{"formula": "N1 U1", "sg": "R3̄m", "xc": "time-dependent LDA", "main peak of electron energy loss by TDDFT [eV]": 34.7}
{"formula": "B1 W1", "sg": "Pnma", "xc": "time-dependent r²SCAN", "main peak of electron energy loss by TDDFT [eV]": 26.8}
{"formula": "Cr6 Ir1 Si1", "sg": "Pm3̄", "xc": "time-dependent LDA", "main peak of electron energy loss by TDDFT [eV]": 23.4}
{"formula": "Rb2ThCl6", "sg": "P-3m1", "xc": "time-dependent LDA", "main peak of electron energy loss by TDDFT [eV]": 24.3}
{"formula": "Tc3IrSi4", "sg": "R3", "xc": "time-dependent LDA", "main peak of electron energy loss by TDDFT [eV]": 23.6}
{"formula": "Al1 Ba2 Nb1 O6", "sg": "Fm3̄m", "xc": "time-dependent r²SCAN", "main peak of electron energy loss by TDDFT [eV]": 28.1}
{"formula": "Hf1 N1 Re1", "sg": "P4/nmm", "xc": "time-dependent LDA", "main peak of electron energy loss by TDDFT [eV]": 25.5}
{"formula": "C₉H", "sg": "C2/m", "xc": "time-dependent r²SCAN", "main peak of electron energy loss by TDDFT [eV]": 26.3}
{"formula": "Cl6 Li2 Sn1", "sg": "P3̄1m", "xc": "time-dependent LDA", "main peak of electron energy loss by TDDFT [eV]": 20.3}
{"formula": "Al1 B4 Re3 W1", "sg": "Imm2", "xc": "time-dependent LDA", "main peak of electron energy loss by TDDFT [eV]": 27.0}
{"formula": "Cl3 Li1 Ra1", "sg": "P4/mbm", "xc": "time-dependent LDA", "main peak of electron energy loss by TDDFT [eV]": 22.7}
{"formula": "ε-TiH₂", "xc": "time-dependent r²SCAN", "main peak of electron energy loss by TDDFT [eV]": 21.1}